compound  symmetry  functional  shortfall of the RPA's cohesive energy [eV per atom]
SrBa2TeO6  R-3  derived from diffusion Monte Carlo on cohesion (with LDA's fixed nodes) and from the RPA on formation and cohesion (on r2SCAN's orbitals)  0.09
rhombohedral antimony triiodide  -  derived from diffusion Monte Carlo on cohesion (with LDA's fixed nodes) and from the RPA on formation and cohesion (on r2SCAN's orbitals)  0.06
MgLiSbO4  Imma  derived from diffusion Monte Carlo on cohesion (with LDA's fixed nodes) and from the RPA on formation and cohesion (on r2SCAN's orbitals)  0.23
cubic sodium sulphide  -  derived from diffusion Monte Carlo on cohesion (with LDA's fixed nodes) and from the RPA on formation and cohesion (on r2SCAN's orbitals)  0.11
Ba2PBr  R-3m  derived from diffusion Monte Carlo on cohesion (with LDA's fixed nodes) and from the RPA on formation and cohesion (on r2SCAN's orbitals)  0.14
2H-silicon carbide  P6_3mc  derived from diffusion Monte Carlo on cohesion (with LDA's fixed nodes) and from the RPA on formation and cohesion (on r2SCAN's orbitals)  0.35
LiPN2  I-42d  derived from diffusion Monte Carlo on cohesion (with LDA's fixed nodes) and from the RPA on formation and cohesion (on r2SCAN's orbitals)  0.17
tellurium hexafluoride (TeF6)  R-3  derived from diffusion Monte Carlo on cohesion (with LDA's fixed nodes) and from the RPA on formation and cohesion (on r2SCAN's orbitals)  0.00
Sr2OCN2  R-3m  derived from diffusion Monte Carlo on cohesion (with LDA's fixed nodes) and from the RPA on formation and cohesion (on r2SCAN's orbitals)  0.24
Mg3CaO4  Cmmm  derived from diffusion Monte Carlo on cohesion (with LDA's fixed nodes) and from the RPA on formation and cohesion (on r2SCAN's orbitals)  0.19
CaSrP2  P-62m  derived from diffusion Monte Carlo on cohesion (with LDA's fixed nodes) and from the RPA on formation and cohesion (on r2SCAN's orbitals)  0.06
magnesium nitride chloride (Mg2NCl)  R-3m  derived from diffusion Monte Carlo on cohesion (with LDA's fixed nodes) and from the RPA on formation and cohesion (on r2SCAN's orbitals)  0.10